Ba2SrTa2O5N2 [I4/mmm] / r2SCAN / compression modulus: 133 GPa
Ni4Fe5 [C2/m, #12] / r2SCAN / magnetization M: 1.87 Bohr magnetons per atom
RuOF2 [Cmmm] / r2SCAN / atomic volume: 19.1 Å^3/atom
Cd9Te7Se2 [P-4m2, #115] / r²SCAN+rVV10 / atomic volume: 33.0 Å^3/atom
TaHf3N2 [Cmcm, #63] / HSE06 / computed electronic band gap: 0.00 eV
strontium metaborate [P21/c, #14], face: (1 0 0) / a search for surface states (r²SCAN) / computed surface band gap: 3.92 eV
Ni2TaTeSe [Pnma, #62] / r²SCAN+rVV10 / magnetization M: 0.00 Bohr magnetons per atom
CaTbAlTe4 [Pnma] / derived from HSE06, and from the study of doping limits (r²SCAN+rVV10, against HSE06's band edges) / energy span from the hole-doping limit to the electron-doping limit: 0.87 eV
NiSc3 (031) [Pnma, #62], no spin / r2SCAN / electron work function: 3.60 eV
Y15AgTi15MoO56 [R-3m] / r2SCAN / magnetization M: 0.00 Bohr magnetons per atom
Al2BaC2 (01-11) [P-3m1, #164] / r2SCAN / ionisation energy: 2.00 eV
Nb2SnS4 [R-3m, #166] / r²SCAN+rVV10 / mass density: 5.10 g/cc / energy above the convex hull of competing phases: 37 meV atom⁻¹ / E_coh per atom: 5.29 eV atom⁻¹ / electronic density of states at the Fermi level N(EF): 0.58 per eV per atom